Simulation summary

GGA-PBEsol run on Ir(O) Σ11 (113)/[1-10] symmetric tilt grain boundary, fcc Ir host with O at the boundary, 1 solute atom per 0.86 nm² (remark: the same calculation in r2SCAN missed its lab check) finished: segregation energy at the most stable site, relative to a substitutional site in bulk Ir (negative = favorable segregation) = -0.71 eV